Calculated properties

rev-vdW-DF2 gives Ni(iPr-amd)2(ads) → Ni(CH3CH(CH3)NC(CH3)NC(CH3)CH3)(iPr-amd)(ads) + H(ads) on CH3-precovered (7.3 per nm²) Al/Ni-terminated NiAl(110) (1.64 nm² cell, iPr-amd: N,N'-diisopropylacetamidinate) (remark: this method missed its lab check on clean surfaces' barriers) an activation barrier from the adsorbed reactant of 1.30 eV and an energy of the transition state relative to the gas-phase reactant of 0.24 eV. rev-vdW-DF2 gives the reaction Hf(CH3O)(MeCp)2(CH3)(NH)* → Hf(CH3O)(MeCp)2(CH3)* + NH* on Hf/N-terminated HfN(100) (remark: this method puts whole depositions too far uphill) a reaction energy (each species adsorbed separately) of 0.26 eV. r2SCAN predicts that an O atom (bonded to 2 In and 2 Zn; 2.58 Å from the defect) at an O vacancy with one H 3.3 Å away (charge -1; as H on metal; the missing O was bonded to 3 In and 1 Zn; the metals nearest to the vacant site are In at 1.7 Å, In at 2.1 Å, In at 2.5 Å, In at 2.7 Å and Zn at 3.7 Å) in amorphous InGaZnO_x (In/Ga/Zn molar ratio 3/1/2) (remark: not checked against measurements; a learned potential made the glass; it may ionize in a larger cell; metals trap two of the electrons, and in HSE06 such forms are almost never as stable as charge +1; without the cell's charged background, about 0.2 eV higher per unit of positive charge; with the core hole its sign may differ) has an initial-state O 1s binding-energy shift (relative to its element's mean in the defect-free film) of 0.07 eV and an initial-state O 1s binding-energy shift (relative to the same atom without the defect) of 0.04 eV. DD-PBE0 on HSE06 geometries predicts that manganese incorporated on the silicon sublattice (Mn_Si) in zinc-blende Si0.5Ge0.5 in F-43m, cubic (an ordered alloy, charge -1, spin 2, about Cs symmetry, nucleus: Ge with 3 Si at 2.37 to 2.39 Å and 1 Mn at 2.52 Å, 2.52 Å from the atom with the most spin) (remark: may be spin-contaminated; the isotropic part lacks core polarization) has an isotropic ⁷³Ge hyperfine coupling a of 11.3 MHz and an axial ⁷³Ge hyperfine coupling b (A∥ = a + 2b) of 2.29 MHz. r2SCAN predicts that interstitial H at the coincidence heterointerface joining Al-terminated θ-phase CuAl2(001) to N-terminated WC-structured TaN(0001) (one solute per 1.08 nm² of interface, lattice-matched at 3:15 surface cells with a 15° twist, mismatch strain of 0.1% and -3.7% taken up by TaN) (remark: this method missed its lab check; an idealized interface, with no sites tried inside the TaN; the fracture surfaces are metastable; the conductor would break within itself first) has a Rice-Wang change in the work of separation per solute atom (negative if embrittling) (solute on the CuAl2 fracture surface) of -0.23 eV and a change in the work of separation per area (solute on the CuAl2 fracture surface) of -0.03 J/m². rev-vdW-DF2 predicts that the band of the N-H stretch of NH bonded to three Ta (12 modes per cell) on θ-TaN(0001), with a full layer of NH in the places of the next N (0.9 nm² cell) (remark: an idealized termination) has a mean length of the stretching bonds of 1.023 Å. G₀W₀@r2SCAN + r2SCAN relaxation energies predicts that fluorine incorporated on the phosphorus sublattice (F_P) in ordered In0.25Al0.75P in P-43m, cubic (ordered alloy) (remark: the host's gap may be too narrow; not converged with the cell's size; not checked against measurements) has a transition level above valence band (+2/0) of 0.99 eV. r2SCAN+rVV10 gives ClF3 adsorbate on a clean InP(110) substrate (coverage 0.68 per nm², reacted: split into Cl (on In and P), 2 × F (on In) and F (on P), 3 Cl-F bonds opened) (remark: this method missed its lab check; other products may be lower) a reactive adsorption energy from the gas (negative if exothermic) of -8.84 eV. r2SCAN with a full core hole gives an O atom (neighbours Zn at 1.93 Å (which has 4 O), Zn at 1.96 Å (4 O), Zn at 1.99 Å (4 O), Zn at 2.04 Å (4 O)) in amorphous InGaZnO_x (In/Ga/Zn molar ratio 1/3/6) (quenched, defect-free, sample ID 6, 1 eV broadening applied, energy calibrant: measured ZnO peak) (remark: not checked against measurements; a learned potential made the glass) a peak cross-section of the O K-edge absorption (1st of 3 peaks) of 1.40 Mb, a peak cross-section of the O K-edge absorption (2nd of 3 peaks) of 0.55 Mb and a peak cross-section of the O K-edge absorption (3rd of 3 peaks) of 0.49 Mb. r2SCAN predicts that bulk GaN (P63mc) in which hafnium occupies 2.78% of the gallium positions (impurity density 1.2×10²¹ cm⁻³) (neutral dopants on a regular lattice, r2SCAN cell of the dopant-free crystal, SOC off) (remark: not checked against measurements) has a number of free electrons per dopant of 1. r2SCAN on r2SCAN+rVV10 geometries gives the reaction Si-O + HCl → Si-Cl + H-O of one molecule with one Si-O bond in Si44O66 model of amorphous SiOₓ with x = 1.5 (for cleavage of one representative 1.63 Å bond between the attacked Si, bound to 3 O and 1 Si, and the leaving O, bridging 2 Si at 146°) (remark: barely checked against measurements; the glass is a bond-switching model; probably about 0.2 eV too low, to judge by coupled cluster on molecules; the attacked bond doesn't fully break) a transition-state energy (relative to the free gas and the empty glass) of 1.60 eV and an activation barrier (from the molecule's lowest state beside the bond) of 1.16 eV. RPBE on r2SCAN geometries predicts that vacancy-mediated molybdenum diffusion in Al3Ru2 in I4/mmm, tetragonal (replacing ruthenium, with a ruthenium-site vacancy as its partner) (remark: not checked against measurements; an upper bound; activation energies built on it missed their lab check) has a migration barrier (within the (001) plane) of 2.97 eV, a upper bound on the migration barrier (in all three dimensions) of 6.96 eV and a top of the highest hop in which the guest moves (above the lowest guest-vacancy pair) of 2.38 eV. PBEsol on HSE06 geometries predicts that the complex formed by titanium incorporated on the hafnium sublattice and lithium at an interstitial site (Ti_Hf–Li_i) in monoclinic hafnium dioxide (charge -1, spin 1, about C1 symmetry, nucleus: Ti with 7 O at 2.09 to 2.38 Å and 1 Li at 2.31 Å, part of the defect and with the most spin) (remark: not checked against measurements; the sign means little, as η is near 1) has a quadrupole coupling eQVzz/h of ⁴⁷Ti of 22.4 MHz. HSE06 gives N on O's site next to Si on Al's site in α-Al2O3 in R-3c (charge +1, spin 1/2, about C1 symmetry, nucleus: N with 1 Si at 1.80 Å and 3 Al at 1.93 to 2.16 Å, part of the defect and with the most spin) an isotropic ¹⁴N hyperfine coupling a of 22.7 MHz, an axial ¹⁴N hyperfine coupling b (A∥ = a + 2b) of 38.8 MHz, a quadrupole coupling eQVzz/h of ¹⁴N of 5.66 MHz, a field-gradient asymmetry η of 0.40, a net spin on the atom (in its Voronoi cell) of 0.817 electrons and a net s spin on the atom (in its PAW sphere) of 0.019 electrons. optB88-vdW//rev-vdW-DF2 predicts that the surface step N2H4* + I* → NH2NH* + HI* on an Mo(321) slab carrying 5.4 preadsorbed I atoms per nm² (surface cell area 1.11 nm²) (remark: not checked against measurements; the layer rearranges into a higher form than its reference, and a lower one may exist) has a reaction energy (each species adsorbed separately) of 0.98 eV. DD-RSH-CAM predicts that Re on Pb's site in galena (PbS) in Fm-3m (remark: this charge state isn't settled) has a distance from the Re atom to its nearest neighbour, S (charge +2) of 2.44 Å and a displacement of the Re atom from the lattice site (charge +2) of 0.00 Å. r2SCAN+rVV10 predicts that the reaction La(SMe2)* + 3 Cl* → La vacancy + LaCl3(SMe2)(g) at a top La atom (originally bonded to 8 Cl) on LaCl3(10-10) surface (1.96 nm² surface cell) (remark: not checked against measurements) has a desorption energy of the etch product of 4.84 eV. TASK gives model 2 of the a-SiO2/a-InGaZnO4 interface with a nearby oxygen vacancy (within non-crystalline SiO2, 1.7 Å from interface no. 1) (remark: one site in one model; includes a wider rearrangement of the stack; the same calculation in HSE06 missed its lab check) a transition level above valence band of amorphous InGaZnO4 (+2/0) of 1.43 eV. HSE06-D3(BJ)//r2SCAN+rVV10 gives the etch reaction ZnF2(s) + THF(g) → ZnF2(THF)(g) of bulk ZnF2 crystal in P42/mnm (remark: only r2SCAN+rVV10 has a lab check's verdict) an overall reaction energy per atom removed of 1.78 eV. LDA on r2SCAN+rVV10 geometries predicts that (001)-oriented polar orthorhombic Hf0.5Zr0.5O2 (space group Pca2_1) between short-circuited (110)-oriented molybdenum electrodes (8 cation planes thick, ordered alloy, bcc Mo strained to fit the film, single domain, polarization counted from cubic fluorite, with Ge in place of all the outermost cations at its top interface, at the top electrode) (remark: the same calculation in r2SCAN+rVV10 missed its lab check; an interface reacted; includes any change in the interface's bonding) has a change in the electron barrier on polarization switching (pointing away from the electrode minus toward it) of 1.49 eV. PW6B95-D3(BJ)//ωB97X-D3(BJ) predicts that the gas-phase oxidative-addition pathway from IrCl3 + N2H4 to Ir(NH2)2Cl3 (remark: the same calculation in ωB97M-V missed its lab check on activation energies; DFT didn't confirm the whole path; part of the path wasn't followed, so the barrier may be higher; strong spin-orbit coupling is left out) has a transition-state enthalpy at 298 K (relative to the separated reactants, singlet path, step 2 of 2) of -135.1 kJ/mol. r2SCAN ΔSCF on r2SCAN+rVV10 geometries predicts that a surface Co atom (bonded to 9 Co, and to N of the adsorbate; 0.2 Å above the adsorbate-free surface's top heavy atom; one of 2 alike) beside the adsorbed product of the step SiH3(NiPr2) → SiH3* + NiPr2* on Co(0001) (clean surface) (surface coverage 1.19 nm⁻²) (remark: its lab check passed, but had no case like this; the product may have lower forms; about the mean of a spin-split line) has a core-level Co 2p3/2 binding-energy shift (relative to the substrate's own line) of -0.03 eV, an initial-state part of the Co 2p3/2 shift (relative to the substrate's own line) of -0.05 eV and a final-state (screening) part of the Co 2p3/2 shift (relative to the substrate's own line) of 0.02 eV. ωB97M-V//r2SCAN+rVV10 predicts that the reaction O-H* + O-Sn(NMe2)3* → (O)2Sn(NMe2)2* + HNMe2 (later ligand exchange; following O-H* + Sn(NMe2)4 → O-Sn(NMe2)3* + HNMe2; the grafted Sn is bonded to one O and one OH of the surface) on hydroxylated β-Ga2O3(010), with 5.8 terminal OH and 5.8 bridging OH per nm² (1.37 nm² cell) (remark: r2SCAN+rVV10 missed its lab check on barriers; a higher saddle may lie on the way; the path ends above the lowest product, and the step's own rise may be far lower) has an overall barrier (largest rise from any state to a later one, desorption included) of 1.71 eV. rev-vdW-DF2 predicts that Ga on In's site beside a vacancy of Se in free-standing monolayer InSe (remark: not checked against measurements) has a formation energy when neutral (from solid Ga, solid In and solid Se) of 2.12 eV.